Formula	Functional	Remark	Result
P63/mmc Zn(0001) on I-42d CuGaSe2(101)	r2SCAN+rVV10 with HSE06 band edges	this method failed a lab check: a barrier's change between two metals on one substrate	electron barrier 0.40 eV; hole barrier 0.97 eV
tetragonal molybdenum dioxide (101)/disilicon dinitride oxide (100) interface	r2SCAN+rVV10	-	shortest distance across 1.67 Å
FeCo(110)/barium zirconate (100) interface	r2SCAN+rVV10	this method failed a lab check: work of separation	work of separation 1.71 J/m²
Er3Si5/silicon(100) contact, with Li segregation	r2SCAN with HSE06 band edges	this method failed its lab check; 4f levels left out	electron barrier 0.14 eV; hole barrier 0.98 eV